monoclinic ZrHfSr2O6 in Pm by HSE => effective mass of electrons 0.55 m₀
tetragonal AuNaLi2O in P4/mmm by PBEsol+D3 => calculated smallest direct gap 1.169 eV
tetragonal AgRuSc2C in P4/mmm by PBEsol+SOC (remark: doubtful: it includes the strain energy of another functional's geometry) => formation enthalpy -0.42 eV per atom
tetragonal ZnCuIrZr in I-4m2 by r2SCAN+D3(BJ) => formation enthalpy -0.44 eV per atom
Ir2C in Pnnm by r²SCAN => calculated density 18.20 g cm⁻³, average nearest-neighbor distance 2.033 angstrom, a-axis lattice constant 4.705 angstrom, b-axis lattice constant 4.821 angstrom, length of lattice vector c 3.189 angstrom, average nearest-neighbor distance at the 3-coordinate Ir site 2.089 angstrom
hexagonal Co3Si in P6_3/mmc, +3% equibiaxial strain in (10-10) by PET-MAD-S 1.6 (machine-learned potential) (remark: without LO-TO splitting) => ω_max(Γ) 358 cm⁻¹
orthorhombic InAu2 in Cmcm by LDA => calculated band gap E_g 0.00 eV
rhombohedral SnPbAg2Cl6 in R3 by GGA-PBEsol => C33 28.04 GPa, C44 5.35 GPa, isotropic Poisson ratio (VRH) 0.436, speed of sound (longitudinal, polycrystalline) 2.702 km s⁻¹, polycrystalline shear wave velocity 0.909 km s⁻¹, elastic Debye temperature θ_D 103.1 K
rhombohedral HfZnO3 in R-3 by r²SCAN (remark: doubtful: two programs disagree under PBEsol) => formation enthalpy -2.82 eV per atom
rhombohedral Cd4ZnS2Se3 in R3m by GGA-PBEsol (remark: without LO-TO splitting) => ω_max(Γ) 291 cm⁻¹
tetragonal YSbSe in I4/mmm by HSE => calculated band gap E_g 0.00 eV
tetragonal AgLaSi in I-4m2 by vdW-DF2 => DOS near E_F (about ±0.2 eV) 0.768 states/eV per atom
cubic CuRuRhTa in F-43m by AM05 => formation enthalpy -0.23 eV per atom
rhombohedral PdFe7 in R-3m by PBEsol+DMFT => largest paramagnetic-state d-shell local moment at long times 2.383 Bohr magnetons, maximum short-time (τ = 0) d-shell moment 2.665 Bohr magnetons
cubic AlNiCoMn in F-43m by r²SCAN => formation enthalpy -0.52 eV per atom
BaCoSiO6 in P312 by r²SCAN (remark: not the ground state) => net magnetic moment μ 0.33 μ_B/atom